Computed values

## HfTiMoAg [P4mm]
DFT-HSE06 results
E_form: -0.1 eV atom⁻¹

## Nb2HfO7 [Pa-3, #205]
DFT-PBEsol results
bulk elastic modulus: 55 GPa

## AlGa2ZnBa [I-4m2, #119]
BEEF-vdW results
DOS within ~0.2 eV of EF: 0.346 states/eV per atom

## Al3CuLa [I4mm, #107]
BLYP results
DOS within ~0.2 eV of EF: 0.312 states/eV per atom

## BeO [P42/mnm], +1.5% biaxial strain in the (110) plane
DFT-r2SCAN results
remark: without LO-TO splitting
top zone-centre optical mode: 974 1/cm
expt.: unstrained BeO (bromellite, P63mc): highest zone-centre phonon 1097 cm⁻¹ (Raman)

## Ca2Sn3O8 [C2/m], +2% uniaxial strain along [010]
DFT-PBEsol results
mean atomic volume: 14 Å3/atom

## Pt4S2SeOTe4 [Cm]
rVV10 results
DOS within ~0.4 eV of EF: 0.304 states/eV per atom
Hill shear modulus: 29.72 GPa
Young's modulus E in the Hill approximation: 76.35 GPa
maximum phonon frequency at Γ (simulation cell): 296.4 1/cm
formation energy referenced to the P3m1 phases of Pt2SSeTe2 and Pt2SOTe2: 21.88 meV atom⁻¹
isotropic Poisson ratio (VRH): 0.284

## PtNiSi [P42/mmc]
DFT-r2SCAN results
remark: without LO-TO splitting
top zone-centre optical mode: 427 1/cm

## NOF [P212121, #19]
HSE06+D3(BJ) results
remark: doubtful: it relaxed to a cell whose proportions differ from the given one's by over 8%
calculated bandgap: 5.3 eV

## ordered Ga0.5Al0.5Sb [R3m, #160], at a pressure of 2 GPa
DFT-HSE06 results
calculated minimum direct band gap: 1.146 eV

## Co2MnLu2 [Immm, #71]
DFT-PBEsol results
remark: without LO-TO splitting
top zone-centre optical mode: 241 1/cm

## W3S8O [Cmmm, #65], at a pressure of 6 GPa
r2SCAN-L results
DOS within ~0.4 eV of EF: 0.500 states/eV per atom

## SnGeSSe [R3m, #160]
DFT-PBEsol results
remark: doubtful: it relaxed to a cell whose proportions differ from the given one's by over 8%
E_form: -0.3 eV atom⁻¹

## RbLi2InBr4Cl2 [P-1]
DFT-PBEsol results
mean atomic volume: 30 Å3/atom

## Ta4Ti2CN5 [P3m1, #156]
DFT-PBEsol results
net magnetization: 0.1 Bohr magnetons per atom

## InAgMg2Se4 [I-42m, #121], +1.5% biaxial strain in (100), no Poisson relaxation
DFT-r2SCAN results
energy relative to the unstrained structure: 3.884 meV atom⁻¹
mean in-plane stress σ∥ (positive = tensile): 1.478 GPa

## SnNb3 [Pm-3n, #223], lattice fixed to that of Mo3Sn
r2SCAN-L results
DOS within ~0.2 eV of EF: 1.346 states/eV per atom

## Al4CuPdSc2 [Amm2, #38], lattice fixed to that of Y2PdCuAl4
optB86b-vdW results
DOS within ~0.2 eV of EF: 0.369 states/eV per atom

## Pd10VTa [C2/m, #12]
DFT-r2SCAN results
average of the 12 shortest interatomic distances from the V site: 2.739 angstrom

## InSc [P4/mmm]
DFT-PBEsol results
ab-plane electron-phonon resistivity at 300 K: 21.12 uOhm cm
phonon-limited electrical resistivity ρc at 300 K: 21.14 uOhm cm
λep: 0.197
electron MFP at 300 K: 7.417 nm

## NbHf2N [Cmmm, #65]
DFT-HSE06 results
wavenumber of the lowest-lying optical phonon at the Brillouin zone centre (negative if imaginary): 116.5 1/cm

## TaRuIrRh [Pmmm]
DFT-HSE06 results
DOS within ~0.2 eV of EF: 0.447 states/eV per atom
average vF: 6.589 10⁵ m/s

## ZnCuAgSiSe4 [I-4, #82]
DFT-r2SCAN results
calculated minimum direct band gap: 0.715 eV

## ZrTiSe3Te [P3m1, #156]
DFT (LDA) results
calculated bandgap: 0.0 eV